hydroxylated (-111) surface of monoclinic HfO2 (2.3 terminal OH/nm², 2.3 bridging OH/nm², 2.3 H2O/nm²), surface Hf atom (bonded to 6 O, and to C of the adsorbate; 2.0 Å below the adsorbate-free surface's top heavy atom) beside intact adsorbed hexafluoroacetylacetone (enol), adsorbate coverage of 0.76 per nm²
functional: r2SCAN ΔSCF on r2SCAN+rVV10 geometries
remark: its lab check passed, but had no case like this; its calibration, in a metal, may not carry over; at best metastable, as a reacted form is lower; a bond of the surface opens; less sure for a transition metal in a compound
core-level Hf 4f7/2 binding energy (from the vacuum level of the adsorbate-free surface, calibrated to one measured line): 20.95 eV